- LuAlSi2O7 (C2/c), on the lattice of LuScSi2O7: mBJ electron band mass 0.49 m_e
- L12 Pt3Ga (Pm-3m): r2SCAN (remark: doubtful) Fermi-surface average of vF 3.684 10⁵ m/s